{"compound": "YTiNi4Ga2", "space_group": "P-6m2", "method": "HSE06", "density of states within about 0.2 eV of the Fermi energy [states/eV per atom]": 0.597}
{"compound": "Li3Ga", "space_group": "Fm-3m, #225", "method": "r²SCAN+D3(BJ)-ATM", "density of states within about 0.2 eV of the Fermi energy [states/eV per atom]": 0.363, "average Fermi velocity [10⁵ m/s]": 8.785, "ħω_p (directional average) [eV]": 7.044, "directionally averaged resistivity–mean free path product [10⁻¹⁶ Ω m²]": 9.067}
{"compound": "ordered Zr2Ge0.5Si0.5", "space_group": "I422, #97", "method": "HSE06", "density of states within about 0.2 eV of the Fermi energy [states/eV per atom]": 0.398}
{"compound": "Sb2Se", "space_group": "P4/nmm, #129", "method": "r²SCAN+rVV10", "density of states within about 0.2 eV of the Fermi energy [states/eV per atom]": 0.379}
{"compound": "Nb5VIn2", "space_group": "I4/mmm", "method": "mBEEF", "density of states within about 0.2 eV of the Fermi energy [states/eV per atom]": 0.591}
{"compound": "black phosphorus", "space_group": "Cmce, #64", "system": "under uniaxial strain of -2.25% in the [100] direction, other dimensions fixed", "method": "LDA", "density of states within about 0.2 eV of the Fermi energy [states/eV per atom]": 0.059, "strain-induced change in total energy [meV per atom]": 5.640, "uniaxial stress (tension positive) [GPa]": -4.709}
{"compound": "YTaSb", "space_group": "P4/nmm, #129", "method": "HSE06", "density of states within about 0.2 eV of the Fermi energy [states/eV per atom]": 0.344}
{"compound": "AgCuAl", "space_group": "I4mm, #107", "method": "PBEsol", "density of states within about 0.2 eV of the Fermi energy [states/eV per atom]": 0.224, "average Fermi velocity [10⁵ m/s]": 10.96, "Voigt–Reuss–Hill shear modulus [GPa]": 31.79, "polycrystalline Young's modulus (Hill) [GPa]": 88.16, "elastic modulus C11 [GPa]": 140.8, "elastic modulus C12 [GPa]": 136.5}
{"compound": "Ta2W3V4", "space_group": "P-3m1", "method": "r2SCAN", "density of states within about 0.2 eV of the Fermi energy [states/eV per atom]": 1.086}
{"compound": "TiCo3B", "space_group": "Pm-3m, #221", "method": "BEEF-vdW", "remark": "doubtful: the average over energy may be far from the value at the Fermi level itself, and can even change the other way", "density of states within about 0.2 eV of the Fermi energy [states/eV per atom]": 0.326}
{"compound": "Cd2PdCuP2", "space_group": "P-6m2, #187", "method": "AM05", "density of states within about 0.2 eV of the Fermi energy [states/eV per atom]": 0.401}
{"compound": "ZrPdNiGa", "space_group": "F-43m, #216", "method": "HSE06", "density of states within about 0.2 eV of the Fermi energy [states/eV per atom]": 0.564, "average Fermi velocity [10⁵ m/s]": 4.273}
{"compound": "BaIrNiZn", "space_group": "R3m", "method": "HSE12+SOC", "density of states within about 0.2 eV of the Fermi energy [states/eV per atom]": 0.415, "average Fermi velocity [10⁵ m/s]": 5.806}
{"compound": "Zr3NbCN3", "space_group": "Amm2, #38", "method": "HSE06", "remark": "doubtful: the k-mesh, or the interpolation on it, may be too coarse", "density of states within about 0.2 eV of the Fermi energy [states/eV per atom]": 0.258}
{"compound": "MoSiC2", "space_group": "R3m, #160", "method": "LDA", "density of states within about 0.2 eV of the Fermi energy [states/eV per atom]": 0.395, "average Fermi velocity [10⁵ m/s]": 3.075}
{"compound": "Ta2W5", "space_group": "R-3m, #166", "method": "PBEsol", "density of states within about 0.2 eV of the Fermi energy [states/eV per atom]": 0.382, "Voigt–Reuss–Hill shear modulus [GPa]": 127.1, "polycrystalline Young's modulus (Hill) [GPa]": 332.7, "elastic modulus C11 [GPa]": 458.0, "elastic modulus C12 [GPa]": 203.2, "elastic modulus C13 [GPa]": 215.5}
{"compound": "Zn2BiS", "space_group": "R-3m, #166", "method": "AM05", "density of states within about 0.2 eV of the Fermi energy [states/eV per atom]": 0.244, "average Fermi velocity [10⁵ m/s]": 9.119, "elastic modulus C11 [GPa]": 120.2, "elastic modulus C12 [GPa]": 55.30, "elastic modulus C13 [GPa]": 50.56, "elastic modulus C33 [GPa]": 112.8}
{"compound": "BaRh2Cu3", "space_group": "P6/mmm, #191", "method": "MVS", "density of states within about 0.2 eV of the Fermi energy [states/eV per atom]": 0.710}
{"compound": "A15 V3Au", "method": "LDA", "density of states within about 0.2 eV of the Fermi energy [states/eV per atom]": 1.751}
{"compound": "VRu2Si", "space_group": "Fm-3m", "system": "at 10 GPa", "method": "LDA", "remark": "not the ground state", "density of states within about 0.2 eV of the Fermi energy [states/eV per atom]": 1.009, "average Fermi velocity [10⁵ m/s]": 1.965, "degree of spin polarisation around EF [%]": 34.98, "maximum local spin moment [μB]": 0.471}
{"compound": "ScRuRh2B", "space_group": "P4/mmm, #123", "method": "LDA+SOC", "density of states within about 0.2 eV of the Fermi energy [states/eV per atom]": 0.548}
{"compound": "CaCu2Sn", "space_group": "R-3m, #166", "method": "r²SCAN+rVV10", "density of states within about 0.2 eV of the Fermi energy [states/eV per atom]": 0.238}
{"compound": "YFe2SiP", "space_group": "I4mm, #107", "method": "vdW-DF-cx", "density of states within about 0.2 eV of the Fermi energy [states/eV per atom]": 0.525}
{"compound": "Hf2VSi2Ge", "space_group": "Cmmm, #65", "system": "using the Ti2VSi2Ge cell parameters", "method": "PBEsol", "density of states within about 0.2 eV of the Fermi energy [states/eV per atom]": 0.507}